Relaxed structures from a DFT study of these cases:
- an O vacancy with 2 N in place of 2 O beside it near the interface of monoclinic HfO2(001) on amorphous SiO2
- an O vacancy near the interface of monoclinic HfO2(001) on amorphous SiO2

They can include metastable forms and reference structures, such as a clean host or a free molecule. Learned potentials proposed many of the starting structures, and made any amorphous part.

A periodic cell (Hf50N2O175Si39, charge -2), relaxed in r2SCAN:
266
Lattice="11.4649 0 0 0.1224 11.5557 0 0 0 26.6217" pbc="T T T"
O 10.502 1.831 0.127
O 0.526 4.076 0.067
O 2.881 8.627 0.09
O 7.94 8.822 0.122
O 3.458 11.316 0.081
O 1.15 6.729 0.176
O 6.202 4.159 0.304
O 2.791 2.295 0.503
O 9.64 5.312 0.512
O 0.593 9.312 0.502
O 7.463 0.245 0.638
Hf 5.685 11.405 0.729
O 5.451 7.017 0.785
Hf 3.541 6.776 1.004
Hf 10.007 9.009 0.999
Hf 0.795 2.226 1.243
Hf 7.792 4.48 1.274
Hf 9.136 0.772 1.432
Hf 4.766 3.188 1.386
Hf 0.151 5.583 1.596
Hf 2.425 10.092 1.56
O 3.648 4.878 1.745
Hf 6.838 7.971 1.708
O 1.216 0.31 1.776
O 8.344 2.675 1.821
O 5.893 9.725 1.902
O 10.655 7.352 2.006
O 5.501 1.438 2.345
O 10.158 10.676 2.413
O 0.945 3.771 2.545
O 7.773 6.157 2.482
O 3.322 8.361 2.571
O 8.64 8.659 2.737
O 10.842 1.738 2.75
O 6.326 4.007 2.832
O 1.735 6.276 2.78
O 3.898 10.967 2.758
O 3.585 2.849 3.228
O 10.357 5.111 3.228
O 8.172 0.549 3.304
O 1.272 9.73 3.267
O 5.918 7.579 3.517
Hf 0.245 0.002 3.681
Hf 7.188 2.298 3.719
Hf 2.657 4.613 3.71
Hf 9.53 6.971 3.747
Hf 4.868 9.354 3.77
Hf 4.01 1.051 4.046
Hf 8.706 10.29 4.136
Hf 10.902 3.347 4.181
Hf 6.364 5.683 4.209
Hf 1.804 7.929 4.155
O 1.978 0.771 4.402
O 8.896 3.035 4.513
O 4.365 5.392 4.462
O 6.694 10.015 4.466
O 11.265 7.543 4.579
O 5.912 1.314 5.034
O 1.354 3.635 5.088
O 8.277 5.926 5.132
O 10.596 10.546 5.07
O 3.684 8.25 5.16
O 11.191 1.462 5.334
O 4.418 10.73 5.348
O 6.653 3.78 5.393
O 2.106 6.079 5.392
O 9 8.39 5.389
O 3.64 2.035 5.897
O 1.398 8.979 5.91
O 8.322 11.275 5.95
O 10.541 4.376 5.965
O 6.01 6.582 6.069
Hf 1.631 1.713 6.313
Hf 6.326 10.922 6.328
Hf 8.523 4.046 6.386
Hf 3.971 6.362 6.382
Hf 10.891 8.624 6.396
Hf 5.368 2.726 6.734
Hf 9.955 0.398 6.76
Hf 0.82 5.053 6.816
Hf 7.759 7.351 6.847
Hf 3.129 9.659 6.784
O 9.01 2.215 7.13
O 4.433 4.522 7.106
O 6.762 9.107 7.119
O 2.176 11.443 7.059
O 11.394 6.869 7.255
O 6.27 1.014 7.668
O 1.698 3.327 7.681
O 10.953 10.274 7.696
O 8.64 5.637 7.789
O 4.059 7.947 7.759
O 0.124 1.273 7.924
O 4.843 10.488 7.94
O 7.076 3.604 8.008
O 2.511 5.897 8.005
O 9.416 8.21 8.055
O 4.329 2.401 8.52
O 2.044 9.277 8.491
O 8.904 0.07 8.567
O 11.221 4.716 8.616
O 6.759 7.039 8.709
Hf 7.979 1.851 8.942
Hf 3.423 4.225 8.959
Hf 5.703 8.793 9.024
Hf 1.086 11.09 8.98
Hf 10.315 6.534 9.119
Hf 4.806 0.548 9.286
Hf 0.18 2.851 9.364
Hf 7.194 5.205 9.471
Hf 2.586 7.543 9.465
Hf 9.488 9.832 9.524
O 2.814 0.198 9.614
O 9.669 2.484 9.849
O 5.199 4.866 9.834
O 7.421 9.566 9.761
O 0.608 7.067 9.988
O 2.063 3.27 10.232
O 6.663 0.813 10.292
O 4.54 7.616 10.321
O 11.397 9.963 10.282
O 9.059 5.369 10.434
O 0.567 1.054 10.463
O 7.401 3.276 10.565
O 2.945 5.593 10.592
O 5.087 10.202 10.601
O 9.713 7.905 10.699
O 4.408 1.663 10.999
O 2.267 8.856 11.008
O 9.015 10.963 11.228
Hf 2.409 1.361 11.272
O 11.292 3.861 11.253
O 6.822 6.126 11.514
Hf 9.282 3.622 11.633
Hf 4.798 5.96 11.606
Hf 7.053 10.469 11.622
Hf 6.183 2.213 11.828
Hf 0.284 8.318 11.785
Hf 1.574 4.638 11.97
Hf 3.665 9.623 12.19
O 5.047 3.881 12.43
Hf 8.531 7.091 12.379
O 7.521 8.766 12.389
O 1.578 6.76 12.455
N 2.805 11.436 12.566
O 2.55 2.928 12.756
O 10.454 9.38 12.821
Hf 10.281 11.265 12.845
O 7.311 0.742 12.973
O 9.669 1.858 13.046
O 4.053 7.68 13.009
O 7.533 3.183 13.104
O 10.61 6.918 13.099
O 5.472 10.643 13.081
O 9.403 4.855 13.182
O 3.373 5.337 13.267
Si 3.974 3.228 13.489
Si 1.407 11.059 13.482
O 4.799 1.7 13.599
Si 2.756 6.831 13.575
N 1.738 9.322 13.585
O 0.576 4.688 13.675
Si 8.215 1.891 13.79
Si 10.692 5.501 13.937
Si 5.018 0.166 14.242
O 8.135 6.971 14.364
O 9.975 11.088 14.799
O 1.411 0.148 15.048
O 3.829 3.516 15.041
O 2.153 7.19 15.047
Si 1.469 8.698 15.141
O 3.985 10.989 15.072
O 6.097 0.374 15.421
O 8.105 1.918 15.412
O 10.531 5.416 15.558
O 11.362 8.798 15.551
Si 8.121 7.569 15.836
Si 10.162 9.87 15.846
O 8.781 9.044 15.918
Si 2.674 11.052 15.99
Si 6.803 1.501 16.311
O 2.254 9.526 16.331
O 6.614 7.717 16.412
Si 4.466 3.622 16.496
O 5.871 2.812 16.573
O 4.634 5.201 16.781
O 8.832 6.65 16.999
Si 10.198 5.811 17.075
O 2.916 0.337 17.309
O 10.433 10.487 17.339
O 3.358 2.991 17.484
O 4.41 7.777 17.632
O 11.412 6.718 17.679
Si 5.945 8.331 17.728
O 7.116 0.829 17.753
O 6.229 9.919 17.768
Si 4.038 6.213 17.893
O 2.459 6.013 18.036
Si 2.891 1.649 18.233
O 10.05 4.581 18.173
Si 7.011 11.037 18.648
O 1.382 1.82 18.753
Si 1.093 6.421 18.773
Si 10.105 10.602 18.903
O 6.492 7.767 19.169
O 8.491 10.588 19.154
O 4.785 5.758 19.262
O 3.949 1.458 19.423
O 10.668 0.4 19.472
Si 10.663 4.379 19.683
O 0.59 5.208 19.728
O 1.366 7.722 19.673
O 10.781 9.392 19.766
Si 0.3 1.495 19.904
O 6.014 11.279 19.915
Si 5.992 6.497 20.032
O 10.936 2.856 20.125
O 7.237 5.505 20.264
O 1.81 10.164 20.433
Si 0.716 8.957 20.455
Si 4.801 0.726 20.566
O 9.679 4.937 20.845
O 1.139 1.012 21.232
O 5.728 1.813 21.315
O 3.668 0.023 21.528
Si 8.215 5.065 21.475
O 5.378 6.878 21.495
Si 2.186 11.261 21.578
O 5.125 4.244 21.967
O 0.488 8.55 22.017
O 7.649 3.633 22.059
Si 6.149 3.026 22.274
Si 4.976 5.743 22.578
O 8.22 6.231 22.624
O 1.731 10.612 23.017
O 3.499 5.876 23.155
Si 0.74 9.35 23.402
O 5.989 2.418 23.779
O 5.978 5.842 23.845
Si 7.372 6.62 23.969
O 10.781 9.832 23.967
O 7.086 8.177 24.262
O 10.106 0.705 24.354
O 11.215 2.981 24.433
O 1.722 4.623 24.384
O 8.277 10.399 24.515
O 3.509 1.427 24.578
Si 3.217 5.163 24.596
O 1.338 8.408 24.575
O 10.734 5.51 24.753
Si 9.8 10.765 24.829
Si 4.804 2.409 24.867
O 4.175 3.887 24.906
Si 0.33 4.348 25.082
Si 11.085 1.606 25.227
O 8.168 6.026 25.247
Si 7.264 9.409 25.323
O 1.124 1.053 25.662
O 5.938 10.201 25.738
O 3.444 6.189 25.759
Si 9.694 6.226 25.763
Si 2.758 1.085 25.979
O 10.137 7.738 25.993
Si 1.381 8.214 26.183
O 5.242 1.829 26.334
O 9.975 10.761 26.441

A periodic cell (Hf50N2O175Si39, charge -1, net moment 1 μB), relaxed in r2SCAN:
266
Lattice="11.4649 0 0 0.1224 11.5557 0 0 0 26.6217" pbc="T T T"
O 10.48 1.853 0.144
O 0.53 4.083 0.07
O 2.862 8.625 0.082
O 7.928 8.841 0.135
O 3.442 11.321 0.095
O 1.128 6.738 0.171
O 6.168 4.152 0.306
O 2.782 2.298 0.51
O 9.635 5.307 0.531
O 0.58 9.318 0.491
O 7.453 0.267 0.623
Hf 5.681 11.417 0.697
O 5.428 7.026 0.798
Hf 3.517 6.775 1.004
Hf 9.994 9.018 0.996
Hf 0.78 2.228 1.251
Hf 7.764 4.488 1.266
Hf 9.119 0.782 1.434
Hf 4.732 3.183 1.368
Hf 0.134 5.588 1.593
Hf 2.406 10.089 1.56
Hf 6.814 7.992 1.706
O 1.201 0.313 1.794
O 8.321 2.687 1.834
O 3.63 4.878 1.766
O 5.865 9.747 1.909
O 10.635 7.357 2.009
O 5.473 1.445 2.333
O 10.134 10.686 2.419
O 7.75 6.168 2.474
O 0.923 3.775 2.557
O 3.3 8.367 2.577
O 8.618 8.668 2.748
O 10.826 1.738 2.771
O 6.305 4.018 2.836
O 1.717 6.281 2.788
O 3.854 10.965 2.799
O 3.557 2.844 3.244
O 10.339 5.114 3.239
O 8.136 0.55 3.304
O 1.245 9.727 3.273
O 5.899 7.587 3.525
Hf 7.155 2.301 3.715
Hf 2.635 4.611 3.712
Hf 9.505 6.971 3.737
Hf 0.347 11.552 3.688
Hf 4.846 9.36 3.78
Hf 3.974 1.051 4.057
Hf 8.679 10.3 4.136
Hf 10.877 3.35 4.185
Hf 6.335 5.687 4.197
Hf 1.786 7.929 4.153
O 1.947 0.771 4.435
O 8.868 3.023 4.527
O 4.339 5.39 4.479
O 6.67 10.021 4.492
O 11.241 7.554 4.573
O 5.879 1.312 5.045
O 1.328 3.627 5.112
O 8.24 5.925 5.125
O 10.563 10.548 5.069
O 3.662 8.245 5.174
O 11.166 1.464 5.379
O 6.618 3.774 5.403
O 2.075 6.071 5.403
O 8.971 8.385 5.401
O 4.395 10.724 5.382
O 3.61 2.016 5.935
O 1.379 8.962 5.933
O 10.509 4.375 5.969
O 8.298 11.295 5.969
O 5.98 6.581 6.08
Hf 1.606 1.7 6.344
Hf 6.298 10.947 6.344
Hf 8.493 4.045 6.379
Hf 3.944 6.343 6.392
Hf 10.871 8.611 6.379
Hf 5.337 2.728 6.75
Hf 9.925 0.415 6.766
Hf 0.798 5.032 6.806
Hf 7.722 7.349 6.826
Hf 3.119 9.647 6.79
O 4.379 4.504 7.129
O 2.133 11.417 7.077
O 8.991 2.229 7.17
O 11.335 6.834 7.238
O 6.758 9.132 7.152
O 6.237 1.024 7.7
O 1.67 3.323 7.72
O 10.9 10.276 7.666
O 8.597 5.647 7.771
O 4.056 7.93 7.785
O 0.111 1.26 8.008
O 7.036 3.614 8.012
O 2.47 5.888 8.017
O 4.804 10.498 7.989
O 9.39 8.193 8.072
O 2.049 9.27 8.519
O 8.884 0.083 8.614
O 4.311 2.404 8.573
O 11.16 4.667 8.618
O 6.729 7.055 8.72
Hf 7.928 1.867 8.954
Hf 3.341 4.184 8.988
Hf 5.726 8.822 9.027
Hf 1.06 11.052 8.978
Hf 10.257 6.488 9.077
Hf 4.723 0.569 9.353
Hf 0.14 2.855 9.429
Hf 2.6 7.52 9.449
Hf 9.469 9.818 9.443
Hf 7.097 5.205 9.46
O 2.702 0.27 9.656
O 5.121 4.865 9.831
O 7.457 9.57 9.822
O 9.617 2.469 9.918
O 0.581 7.025 9.922
O 11.367 9.815 10.151
O 6.649 0.815 10.325
O 2.014 3.167 10.308
O 8.984 5.372 10.388
O 4.517 7.711 10.387
O 7.328 3.291 10.571
O 2.881 5.577 10.609
O 5.178 10.227 10.612
O 0.356 0.898 10.662
O 9.713 7.872 10.77
O 4.344 1.586 11.114
O 2.244 8.738 11.066
O 11.244 3.884 11.273
O 9.189 10.857 11.341
Hf 2.264 1.23 11.471
O 6.752 6.081 11.534
Hf 9.225 3.696 11.615
Hf 0.208 8.187 11.61
Hf 4.708 5.864 11.688
Hf 7.142 10.498 11.69
Hf 6.146 2.199 11.844
Hf 3.926 9.355 12.03
Hf 1.57 4.631 12.076
Hf 8.404 7.027 12.409
O 7.531 8.775 12.439
N 2.886 11.107 12.438
Hf 10.501 0.096 12.52
O 4.986 3.848 12.496
O 1.482 6.782 12.484
O 0.31 9.983 12.703
O 7.346 0.752 12.934
O 2.509 2.861 12.868
O 9.716 1.939 13.037
O 4.217 7.5 12.961
O 7.562 3.176 13.106
O 9.352 5.045 13.099
O 10.517 7.167 13.185
O 5.505 10.571 13.16
O 3.237 5.391 13.257
Si 1.728 10.442 13.428
Si 3.956 3.124 13.559
Si 2.7 7.016 13.608
O 4.799 1.638 13.66
O 0.433 4.778 13.666
Si 8.247 1.873 13.777
Si 10.611 5.672 13.948
N 2.367 8.909 13.864
Si 5.035 0.101 14.311
O 8.043 6.933 14.392
O 10.138 11.017 14.4
O 1.453 11.245 14.852
O 3.841 3.542 15.076
O 2.168 6.939 15.221
O 3.976 11.128 15.242
O 6.19 0.324 15.413
O 8.189 1.854 15.394
Si 1.669 8.503 15.381
O 11.528 8.816 15.422
O 10.429 5.514 15.554
Si 10.304 9.915 15.594
O 8.92 9.083 15.651
Si 8.158 7.664 15.807
Si 2.578 10.984 16.008
Si 6.864 1.482 16.297
O 6.684 7.91 16.416
O 5.961 2.822 16.47
Si 4.554 3.632 16.504
O 2.327 9.464 16.548
O 4.727 5.201 16.818
O 8.882 6.837 17.034
Si 10.194 5.908 17.096
O 10.494 10.577 17.09
O 2.409 0.514 17.168
O 3.515 2.966 17.534
O 4.463 7.781 17.615
O 11.488 6.73 17.651
O 7.14 0.877 17.769
Si 5.969 8.404 17.755
O 6.205 10.001 17.843
Si 4.093 6.22 17.908
O 2.515 5.996 18.062
Si 2.887 1.65 18.198
O 10.007 4.674 18.182
Si 10.233 10.653 18.685
Si 7.097 11.078 18.673
Si 1.137 6.4 18.78
O 1.548 2.072 18.962
O 8.625 10.62 19.002
O 4.04 1.052 19.141
O 10.836 0.443 19.229
O 6.516 7.825 19.188
O 4.82 5.806 19.296
O 10.91 9.438 19.542
Si 10.637 4.396 19.681
O 0.585 5.191 19.71
O 1.405 7.693 19.697
Si 0.339 1.55 19.893
O 6.224 11.309 20.037
O 10.869 2.85 20.086
Si 6.017 6.563 20.062
O 7.264 5.576 20.286
Si 0.756 8.985 20.386
O 1.884 10.16 20.402
Si 4.841 0.683 20.487
O 9.68 4.936 20.872
O 5.582 1.961 21.133
O 1.077 0.968 21.242
O 3.68 0.077 21.487
Si 8.209 5.066 21.491
O 5.398 6.951 21.524
Si 2.205 11.265 21.557
O 5.092 4.327 21.95
O 7.595 3.631 22.016
O 0.424 8.636 21.95
Si 6.071 3.063 22.192
Si 4.962 5.81 22.588
O 8.226 6.195 22.676
O 1.771 10.599 22.996
O 3.485 5.94 23.168
Si 0.734 9.37 23.367
O 5.894 2.372 23.663
O 5.954 5.863 23.868
Si 7.362 6.608 24.001
O 10.796 9.873 23.968
O 7.101 8.171 24.276
O 10.078 0.731 24.37
O 11.21 2.99 24.442
O 1.701 4.648 24.367
O 1.313 8.408 24.547
O 8.277 10.401 24.517
O 3.452 1.417 24.568
Si 3.201 5.172 24.58
Si 4.76 2.393 24.81
O 10.71 5.512 24.766
Si 9.796 10.781 24.831
O 4.152 3.881 24.853
Si 0.322 4.361 25.085
Si 11.064 1.623 25.242
O 8.137 6.013 25.298
Si 7.265 9.412 25.321
O 1.095 1.061 25.698
O 5.933 10.2 25.729
O 3.433 6.155 25.78
Si 9.674 6.222 25.781
Si 2.736 1.085 25.986
O 10.11 7.739 26
Si 1.363 8.22 26.161
O 5.22 1.829 26.283
O 9.965 10.774 26.447

A periodic cell (Hf50N2O175Si39, charge +6), relaxed in r2SCAN:
266
Lattice="11.4649 0 0 0.1224 11.5557 0 0 0 26.6217" pbc="T T T"
O 10.551 1.785 0.107
O 0.55 4.039 0.053
O 2.98 8.596 0.111
O 8.007 8.787 0.06
O 3.501 11.296 0.072
O 1.254 6.705 0.238
O 6.274 4.098 0.298
O 2.878 2.27 0.491
O 9.692 5.303 0.457
O 0.685 9.291 0.518
O 7.532 0.223 0.638
Hf 5.768 11.354 0.58
O 5.559 6.955 0.753
Hf 3.645 6.742 0.931
Hf 10.084 8.982 0.92
Hf 0.867 2.216 1.172
Hf 7.877 4.465 1.218
Hf 4.81 3.143 1.3
Hf 9.216 0.743 1.376
Hf 0.195 5.553 1.526
Hf 2.499 10.082 1.513
Hf 6.92 7.975 1.614
O 1.285 0.295 1.789
O 3.731 4.861 1.771
O 8.419 2.665 1.851
O 5.934 9.703 1.876
O 10.725 7.333 2.01
O 5.582 1.462 2.383
O 7.852 6.161 2.446
O 10.24 10.675 2.441
O 1 3.765 2.526
O 3.389 8.349 2.59
O 10.919 1.732 2.741
O 8.703 8.672 2.707
O 6.413 4.021 2.828
O 1.761 6.255 2.813
O 3.945 10.958 2.779
O 3.585 2.794 3.186
O 10.368 5.07 3.196
O 8.231 0.526 3.298
O 1.328 9.709 3.266
O 5.995 7.57 3.489
Hf 7.246 2.269 3.627
Hf 2.733 4.587 3.608
Hf 9.59 6.952 3.646
Hf 0.433 11.527 3.606
Hf 4.948 9.333 3.691
Hf 4.095 1.04 3.97
Hf 10.956 3.335 4.09
Hf 6.427 5.68 4.099
Hf 1.879 7.918 4.069
Hf 8.794 10.287 4.066
O 2.054 0.719 4.455
O 4.425 5.367 4.475
O 6.781 10.034 4.471
O 8.967 2.951 4.585
O 11.33 7.539 4.585
O 5.975 1.29 5.075
O 1.398 3.607 5.091
O 8.311 5.902 5.101
O 10.66 10.526 5.118
O 3.752 8.221 5.164
O 11.247 1.446 5.349
O 6.706 3.765 5.401
O 2.161 6.073 5.399
O 9.049 8.384 5.352
O 4.481 10.696 5.352
O 3.715 2.091 5.875
O 10.6 4.436 5.911
O 1.487 9.027 5.92
O 6.062 6.609 6.034
O 8.414 11.351 5.993
Hf 1.726 1.739 6.186
Hf 6.411 10.983 6.228
Hf 8.604 4.053 6.284
Hf 4.053 6.369 6.273
Hf 10.976 8.658 6.263
Hf 10.046 0.431 6.722
Hf 5.441 2.735 6.664
Hf 0.873 5.085 6.67
Hf 7.798 7.361 6.683
Hf 3.243 9.649 6.688
O 4.516 4.536 7.136
O 6.833 9.144 7.091
O 11.461 6.888 7.241
O 2.364 11.495 7.178
O 9.246 2.327 7.364
O 6.406 1.075 7.75
O 1.764 3.408 7.7
O 8.68 5.707 7.718
O 4.128 7.982 7.77
O 11.051 10.293 7.772
O 0.259 1.3 7.913
O 4.921 10.568 7.944
O 7.145 3.63 8.007
O 2.573 5.944 8.014
O 9.46 8.245 7.999
O 4.338 2.379 8.538
O 2.102 9.274 8.538
O 11.185 4.703 8.561
O 9.027 0.116 8.674
O 6.779 7.075 8.673
Hf 1.274 11.1 8.835
Hf 7.998 1.875 8.916
Hf 3.506 4.247 8.873
Hf 10.3 6.53 8.91
Hf 5.826 8.844 8.863
Hf 0.339 2.932 9.165
Hf 4.897 0.59 9.271
Hf 7.216 5.239 9.326
Hf 2.663 7.519 9.335
Hf 9.515 9.786 9.356
O 7.541 9.615 9.728
O 5.225 4.943 9.833
O 0.624 7.09 9.94
O 2.924 0.047 9.951
O 2.152 3.193 10.222
O 9.081 5.4 10.259
O 6.724 0.882 10.369
O 0.658 1.143 10.368
O 4.503 7.827 10.38
O 9.653 2.011 10.463
O 5.296 10.248 10.527
O 11.37 10.235 10.503
O 7.447 3.394 10.587
O 2.961 5.615 10.602
O 9.777 8.004 10.701
O 4.494 1.709 11.073
O 11.341 3.851 11.151
O 2.175 8.955 11.151
Hf 2.523 1.515 11.28
O 9.116 10.828 11.336
Hf 10.516 0.457 11.419
Hf 9.328 3.875 11.528
O 6.854 6.204 11.508
Hf 0.209 8.193 11.514
Hf 4.871 5.935 11.582
Hf 7.13 10.516 11.569
Hf 3.965 9.381 11.782
Hf 6.299 2.266 11.888
Hf 1.59 4.691 11.953
O 1.567 6.863 12.427
O 5.207 4.032 12.531
Hf 8.362 7.181 12.511
O 7.319 8.85 12.48
O 1.153 0.218 12.572
O 2.641 3.032 12.749
O 4.123 7.689 12.907
O 7.21 0.544 13.001
O 8.238 2.736 12.981
O 9.371 5.185 13.022
N 1.632 10.646 13.136
O 4.801 10.827 13.055
O 10.569 7.307 13.18
O 3.343 5.39 13.302
O 0.453 4.9 13.529
Si 2.793 6.919 13.489
O 9.962 0.836 13.618
O 4.906 1.917 13.564
Si 4.032 3.434 13.57
Si 8.293 1.397 13.89
Si 10.63 5.769 13.934
N 0.741 10.179 13.903
Si 4.603 0.41 14.227
O 7.966 6.962 14.397
O 3.029 0.478 14.634
Si 11.023 11.49 14.7
O 2.255 7.739 14.77
O 3.728 3.558 15.107
Si 1.367 8.953 15.301
O 7.868 1.555 15.412
O 9.936 10.618 15.414
O 5.567 0.331 15.497
O 0.6 0.664 15.512
O 10.476 5.545 15.501
Si 2.131 0.14 15.946
O 11.428 8.557 15.874
Si 7.894 7.229 15.998
O 2.186 10.068 16.075
O 8.822 8.518 16.342
Si 6.487 1.391 16.369
O 6.41 7.605 16.426
O 5.741 2.825 16.537
Si 10.132 9.36 16.489
Si 4.366 3.732 16.598
O 4.477 5.329 16.765
O 8.46 6.026 16.922
Si 10.01 5.581 17.088
O 2.801 0.706 17.23
O 4.208 7.878 17.595
O 3.28 3.206 17.654
O 6.22 9.853 17.732
O 6.873 0.752 17.769
O 2.18 6.224 17.848
O 11 6.682 17.755
Si 5.779 8.306 17.752
Si 3.791 6.321 17.89
O 10.503 10.025 17.859
O 10.118 4.27 18.041
Si 2.807 1.854 18.4
Si 0.836 6.464 18.737
Si 6.866 10.971 18.724
O 1.297 1.887 18.902
O 6.315 7.703 19.152
O 4.471 5.839 19.27
O 8.364 10.643 19.255
Si 9.981 10.568 19.319
O 10.59 0.427 19.53
O 3.916 1.474 19.458
Si 10.613 4.294 19.642
O 0.521 5.165 19.639
O 1.023 7.808 19.573
O 5.818 11.155 19.926
Si 5.789 6.438 20.021
Si 0.218 1.498 20.063
O 7.009 5.399 20.154
O 10.859 2.853 20.295
O 10.554 9.493 20.37
O 1.697 10.128 20.511
Si 4.718 0.687 20.624
O 9.52 5.01 20.571
Si 0.599 8.928 20.636
O 5.724 1.726 21.314
Si 8.097 5.029 21.307
O 1.049 0.968 21.353
O 5.287 6.822 21.508
O 3.575 0.02 21.568
Si 2.112 11.217 21.658
O 7.659 3.574 21.926
O 5.129 4.171 21.992
O 0.628 8.354 22.142
Si 6.182 2.962 22.232
O 8.148 6.188 22.462
Si 4.97 5.672 22.597
O 1.714 10.558 23.101
O 3.498 5.769 23.189
Si 0.802 9.243 23.474
O 6.086 2.365 23.755
O 5.993 5.813 23.848
Si 7.404 6.571 23.858
O 10.827 9.684 24.043
O 7.161 8.135 24.178
O 10.217 0.618 24.311
O 11.164 2.966 24.421
O 1.821 4.399 24.428
O 8.336 10.392 24.496
O 3.595 1.377 24.552
Si 3.276 5.035 24.608
O 1.444 8.319 24.626
O 10.885 5.535 24.729
Si 4.903 2.344 24.827
Si 9.868 10.707 24.802
O 4.288 3.819 24.999
Si 0.378 4.291 25.042
O 8.273 5.999 25.115
Si 11.124 1.576 25.184
Si 7.337 9.349 25.225
O 1.183 1.103 25.683
Si 9.767 6.2 25.678
O 6.004 10.13 25.686
O 3.475 6.086 25.77
Si 2.826 1.07 25.937
O 10.226 7.697 26.008
Si 1.474 8.175 26.209
O 5.327 1.75 26.315
O 10.024 10.741 26.442
